Computed values

baddeleyite-type HfO2, (F_i + Ba_Hf) complex by r²SCAN (remark: Ba_Hf–F_i can rearrange into a lower defect) → metastable (2-/-) thermodynamic transition level above the valence band edge 1.61 eV, metastable (3-/2-) thermodynamic transition level above the valence band edge 1.20 eV